Calculated properties

With rev-vdW-DF2, we obtain for the point defect B_C (site 3 of 4) in Si2CGe (space group P3m1) (substitution level 1/12) (remark: doubtful: it includes the strain energy of another functional's geometry) a substitutional energy of -1.19 eV.
Calculations on a nanosheet of SnPtSSe3 (space group C2/m) (1 monolayer) with rev-vdW-DF2 (remark: doubtful) yield a CBM depth below vacuum of 4.80 eV.
With optB86b-vdW, we obtain for the (11-20) facet of InAl2N3 (space group P3m1) (film 9.8 angstroms in thickness) a calculated energy gap of 1.10 eV.
With PBE+D4, we obtain for the (11-20) surface of Al2CS (space group R-3m) (6.4 Å film) a CBM depth below vacuum of 4.27 eV.
With r2SCAN+rVV10, we obtain for a nanosheet of CdI2-type SnSe2 (3 monolayers) an ionization potential of 6.24 eV.
Calculations on NbOBrI (space group C2) with MACE-MPA-0+D3(BJ) (machine-learned potential) yield a heat of formation of -1.65 eV atom⁻¹.
Calculations on NbBSi2 (space group R3m) with PBE yield a density of states within about 0.2 eV of the Fermi energy of 0.406 states/eV per atom and a mean Fermi speed of 5.370 10⁵ m/s.
Experimentally, TiSi2 (Fddd) has a work function of 4 eV. With r2SCAN, we obtain for the (010) facet of TiSi2 (space group Immm) (film 8.5 angstroms in thickness) an electron work function of 4.38 eV.